| Formula | Symmetry | Theory | Result |
|---|---|---|---|
| Au3Cu4Ga2 | C2/m, monoclinic | r²SCAN | 3d-projected electron count per Cu site in the occupied bands 9.8; copper 3d band centre (filled states only, Fermi level at zero) -2.96 eV; 5d-projected electron count per Au site in the occupied bands 9.7; gold 5d band centre (filled states only, Fermi level at zero) -5.24 eV; 4s-projected electron count per Ga site in the occupied bands 1.3; gallium 4s band centre (filled states only, Fermi level at zero) -7.22 eV |
| DySI | Pmmn | r2SCAN+rVV10 | 5d-projected electron count per Dy site in the occupied bands 1.8; 3p-projected electron count per S site in the occupied bands 4.7; sulfur 3p band centre (filled states only, valence band top at zero) -1.93 eV; 5p-projected electron count per I site in the occupied bands 5.3; iodine 5p band centre (filled states only, valence band top at zero) -1.20 eV |
| F5Rb4Tl | I4, tetragonal | r²SCAN | E(VB) − E(VB−1) 1.53 eV |
| IrNb2Pd | P4/mmm, tetragonal | r²SCAN | calculated band gap with SOC 0.00 eV |
| HgO5TlV | C2/c, monoclinic | r2SCAN+SOC | VB spin splitting 0.00 meV; valence-band linear Rashba/Dresselhaus spin-splitting coefficient 0.00 eV Å; CB spin splitting 0.00 meV; spin-splitting strength α in the conduction band 0.00 eV Å |
| Rb2Ag2NpTe4 | C2/m | r2SCAN+rVV10 | abs(m_spin) on Np (SOC) 3.18 μB |
| Au2Ge7Ni4 | C2/m, monoclinic | r²SCAN | average Bader volume of Ni 12.1 Å³; average Bader volume of Au 21.7 Å³; average Bader volume of Ge 15.9 Å³ |
| PaSe2I2 | C2/m | r2SCAN+rVV10 | 6d-projected electron count per Pa site in the occupied bands 2.6; 5f-projected electron count per Pa site in the occupied bands 1.8; protactinium 5f band centre (filled states only, valence band top at zero) -1.38 eV; 4p-projected electron count per Se site in the occupied bands 4.1; selenium 4p band centre (filled states only, valence band top at zero) -3.65 eV; 5p-projected electron count per I site in the occupied bands 5.1 |
| N2O11Sr2Ti6 | Cm, monoclinic | r²SCAN | elastic stiffness constant C46 19.7 GPa |
| Y2Pd3In5 | Cmc21 | r²SCAN | volume per atom 21.5 A^3/atom |
| Na4Se5U | I4/m, tetragonal | r2SCAN+rVV10 | E_hull 52 meV atom⁻¹; atomisation energy per atom 3.69 eV atom⁻¹; density 4.89 g/cc; ΔE_f with SOC -1.304 eV atom⁻¹ |
| Au8Sn3 | C2/m, monoclinic | r²SCAN | average Bader volume of Au 20.8 Å³; average Bader volume of Sn 18.7 Å³ |